Calculated properties

## BiCrS₂ (P2/c)
r2SCAN results
total density of states (TDOS) at EF: 0.12 per eV per atom
unenhanced Sommerfeld coefficient γ: 1.12 mJ/(mol K²)

## Ca₂Al (I4/mmm)
r2SCAN results
total density of states (TDOS) at EF: 0.41 per eV per atom
unenhanced Sommerfeld coefficient γ: 2.88 mJ/(mol K²)

## SrCaAg (I4mm)
r2SCAN results
total density of states (TDOS) at EF: 0.67 per eV per atom
unenhanced Sommerfeld coefficient γ: 4.77 mJ/(mol K²)

## Ba₇LaRh₃ (R3m)
r²SCAN+rVV10 results
total density of states (TDOS) at EF: 0.54 per eV per atom
unenhanced Sommerfeld coefficient γ: 13.9 mJ/(mol K²)

## Sr₈AuIn₂ (C2/m)
r2SCAN results
total density of states (TDOS) at EF: 0.61 per eV per atom
unenhanced Sommerfeld coefficient γ: 15.7 mJ/(mol K²)

## Sr₂Ni₂Ge (R3̄m)
r²SCAN+rVV10 results
total density of states (TDOS) at EF: 0.60 per eV per atom

## Ba3SiO (C2/m)
r²SCAN+rVV10 results
total density of states (TDOS) at EF: 0.23 per eV per atom
unenhanced Sommerfeld coefficient γ: 2.70 mJ/(mol K²)

## Y8PtAu2 (C2/m)
r2SCAN results
total density of states (TDOS) at EF: 0.64 per eV per atom
unenhanced Sommerfeld coefficient γ: 16.6 mJ/(mol K²)

## WMnAl (I4mm)
r2SCAN results
total density of states (TDOS) at EF: 0.40 per eV per atom
unenhanced Sommerfeld coefficient γ: 2.82 mJ/(mol K²)
N(EF) with SOC: 0.38 per eV per atom

## Ba2AuSi (R3m)
r²SCAN+rVV10 results
total density of states (TDOS) at EF: 0.46 per eV per atom
unenhanced Sommerfeld coefficient γ: 4.32 mJ/(mol K²)

## SrCa₂Ag (P4/mmm)
r2SCAN results
total density of states (TDOS) at EF: 0.49 per eV per atom
unenhanced Sommerfeld coefficient γ: 4.56 mJ/(mol K²)

## KLaRhO₃ (C2/m)
r2SCAN results
total density of states (TDOS) at EF: 0.15 per eV per atom
unenhanced Sommerfeld coefficient γ: 2.16 mJ/(mol K²)

## Sr₄Zn₃ (R3̄m)
r2SCAN results
total density of states (TDOS) at EF: 0.62 per eV per atom
unenhanced Sommerfeld coefficient γ: 10.29 mJ/(mol K²)

## Ba₈IrAu₂ (C2/m)
r²SCAN+rVV10 results
total density of states (TDOS) at EF: 0.74 per eV per atom
unenhanced Sommerfeld coefficient γ: 19.2 mJ/(mol K²)

## Ca₄Ag (I4̄2d)
r2SCAN results
total density of states (TDOS) at EF: 0.78 per eV per atom
unenhanced Sommerfeld coefficient γ: 9.20 mJ/(mol K²)

## Y₄CAs (C2/c)
r²SCAN+rVV10 results
total density of states (TDOS) at EF: 0.46 per eV per atom
unenhanced Sommerfeld coefficient γ: 6.48 mJ/(mol K²)

## Sr₈RhZn₂ (C2/m)
r²SCAN+rVV10 results
total density of states (TDOS) at EF: 0.62 per eV per atom
unenhanced Sommerfeld coefficient γ: 16.1 mJ/(mol K²)

## Ca₃Cu₆Si₂ (Im3̄m)
r2SCAN results
total density of states (TDOS) at EF: 0.35 per eV per atom
unenhanced Sommerfeld coefficient γ: 9.0 mJ/(mol K²)

## Cr2AlB2 (Cmmm)
r2SCAN results
total density of states (TDOS) at EF: 0.13 per eV per atom
unenhanced Sommerfeld coefficient γ: 1.55 mJ/(mol K²)

## Sr4IrCl3 (P2/c)
r²SCAN+rVV10 results
total density of states (TDOS) at EF: 0.12 per eV per atom
unenhanced Sommerfeld coefficient γ: 2.24 mJ/(mol K²)

## Rb₃Pa₂Se₅Cl₂ (I4/mmm)
r²SCAN+rVV10 results
total density of states (TDOS) at EF: 0.93 per eV per atom
unenhanced Sommerfeld coefficient γ: 26.3 mJ/(mol K²)

## BaSr6Au3 (P21/m)
r2SCAN results
total density of states (TDOS) at EF: 0.60 per eV per atom
unenhanced Sommerfeld coefficient γ: 14.1 mJ/(mol K²)

## LaSn (Cmcm)
r2SCAN results
total density of states (TDOS) at EF: 0.58 per eV per atom
unenhanced Sommerfeld coefficient γ: 2.72 mJ/(mol K²)
mass density: 6.64 g/cc
formation energy E_f calculated with spin–orbit coupling (SOC): -0.924 eV per atom

## Eu₂Ni₂Br (P6̄m2)
r2SCAN results
total density of states (TDOS) at EF: 0.60 per eV per atom
unenhanced Sommerfeld coefficient γ: 7.10 mJ/(mol K²)